| Crystal | Space group | Method | Calculated band gap [eV] |
|---|---|---|---|
| cadmium orthophosphate (Cd3(PO4)2) | P2_1/c | hybrid DFT (HSE06) | 4.06 |
| NaTlTeCl6 | P-31c | hybrid DFT (HSE06) | 3.09 |